| Formula | Theory | Remark | Result |
|---|---|---|---|
| In₀.₆Sn₀.₃₅Ga₀.₀₅O₁.₆₈ glass | r2SCAN+rVV10 | a learned potential made the glass | constant-volume specific heat (harmonic approximation, 500 K) 0.428 kJ/(kg K); constant-volume specific heat (harmonic approximation, 600 K) 0.441 kJ/(kg K) |
| amorphous Ti62Nb23Sc10Zr5 oxide | r2SCAN+rVV10 | a learned potential made the glass | constant-volume specific heat (harmonic approximation, 100 K) 0.221 kJ/(kg K); constant-volume specific heat (harmonic approximation, 150 K) 0.356 kJ/(kg K); constant-volume specific heat (harmonic approximation, 200 K) 0.463 kJ/(kg K); constant-volume specific heat (harmonic approximation, 250 K) 0.543 kJ/(kg K); constant-volume specific heat (harmonic approximation, 300 K) 0.602 kJ/(kg K); constant-volume specific heat (harmonic approximation, 400 K) 0.679 kJ/(kg K) |